| Formula | Symmetry | Theory | Elastic Debye temperature [K] |
|---|---|---|---|
| Cs₂GeCl₂Br₂ | #139 | DFT (PBEsol) | 148.4 |
| PbMgSSe | #160 | DFT (PBEsol) | 267.0 |
| MgHf₂Sn | #123 | DFT (PBEsol) | 277.5 |
| NiInGe | F-43m | optPBE-vdW | 238.3 |
| KZnSH | #166 | DFT (PBEsol) | 341.5 |
| CoCuAl₂ | #123 | DFT (PBEsol) | 496.9 |
| K4Pd2SO5 | Cm | DFT (PBEsol) | 295.2 |
| Ca₄GeTe₅ | #79 | DFT (PBEsol) | 243.1 |
| Cs₂ThPbSeS₃ | #6 | DFT (PBEsol) | 194.4 |
| BaSrSn₂S₄ | #10 | DFT (PBEsol) | 274.4 |
| HfZrMoCu | P4mm | DFT (PBEsol) | 284.0 |
| KLiBeTe₂ | #156 | LDA+U | 234.2 |
| KMgBiBr₆ | #149 | DFT (LDA) | 129.6 |
| Fr₂NaH₃ | #139 | DFT (PBEsol) | 148.5 |
| C2GeSi7 | Imm2 | PET-OMat-S (machine-learned potential) | 627.8 |
| Ca₂Na₂SeTeF₂ | #99 | hybrid DFT (HSE06) | 260.1 |
| Mg₂AgGaTe₄ | #121 | DFT (PBEsol) | 178.5 |
| Zr₂GeSi₂ | #15 | DFT (PBEsol) | 386.2 |
| LiCu₂AsS₄ | #121 | hybrid DFT (HSE06) | 332.9 |
| La₂AlSi₂ | #71 | DFT (LDA) | 360.6 |
| AuCu2Zn | I-4m2 | DFT (PBEsol) | 255.6 |
| Ni₅Al₃ | #65 | DFT (r2SCAN) | 526.5 |
| CdHg₂Te₂Se | #36 | Stillinger-Weber (force field) | 164.9 |
| La3As2Te | Immm | hybrid DFT (HSE06) | 267.1 |
| CsRbLi₂S₂ | #99 | hybrid DFT (HSE06) | 231.2 |
| NbPt | P4/mmm | DFT (PBEsol) | 385.9 |
| VPtAl2 | P4/mmm | hybrid DFT (HSE06) | 396.2 |
| MgCd₃STe₃ | #6 | PET-MAD-S 1.6+D3(BJ) (machine-learned potential) | 173.6 |
| SrCuZn₂Ga | #44 | hybrid DFT (HSE06) | 250.2 |
| NaLa₂CsTe₄ | #10 | B3LYP | 154.0 |
| Zn₂SnS₄ | #121 | DFT (PBEsol) | 284.8 |
| Mg₂HgZn₃Te₆ | #156 | DFT (PBEsol) | 184.5 |